{"formula": "alpha-Al2O3", "sg": "R-3c", "case": "Ca on Al's site next to Si on Al's site, charge -1, spin 1/2, about C1 symmetry, nucleus: Al with 6 O at 1.83 to 2.02 Å, 3.43 Å from the atom with the most spin", "xc": "r2SCAN on HSE06 geometries", "remark": "this charge is never the stable one", "²⁷Al nuclear quadrupole coupling constant (NQCC) [MHz]": 2.78, "Voronoi spin population of the atom [electrons]": 0.008}
{"formula": "bixbyite In2O3", "case": "defect pair of aluminum on the indium site and aluminum on the indium site, charge +1, spin 1/2, on the In site with 6 O at a mean 2.18 Å and the In site with 6 O at a mean 2.19 Å, about C1 symmetry, nucleus: Al with 6 O at 1.88 to 2.13 Å, part of the defect, 1.88 Å from the atom with the most spin", "xc": "HSE", "²⁷Al nuclear quadrupole coupling constant (NQCC) [MHz]": -6.24, "quadrupolar asymmetry parameter ηQ": 0.18, "Voronoi spin population of the atom [electrons]": -0.011, "s-orbital spin population in the atom's PAW sphere [electrons]": -0.003, "PAW-sphere p spin population of the atom [electrons]": -0.005, "d-projected spin magnetization within the atom's PAW sphere [electrons]": -0.002}
{"formula": "wurtzite AlN", "case": "defect pair of silicon on the aluminum site and titanium on the aluminum site, charge -1, spin 3/2, about C1 symmetry, nucleus: Al with 4 N at 1.89 to 1.96 Å, 2.87 Å from the atom with the most spin", "xc": "r2SCAN on HSE06 geometries", "²⁷Al nuclear quadrupole coupling constant (NQCC) [MHz]": -4.44, "Voronoi spin population of the atom [electrons]": 0.165}
{"formula": "4H-SiC", "sg": "P63mc, No. 186", "case": "defect pair of aluminum on the silicon site and boron on the carbon site, 4H polytype, charge -1, spin 1/2, on the hexagonal site of Si and the quasi-cubic site of C, about Cs symmetry, nucleus: Al with 3 C at 1.96 Å and 1 B at 2.12 Å, part of the defect, 2.12 Å from the atom with the most spin", "xc": "PBEsol on HSE06 geometries", "²⁷Al nuclear quadrupole coupling constant (NQCC) [MHz]": 9.11, "Voronoi spin population of the atom [electrons]": 0.127}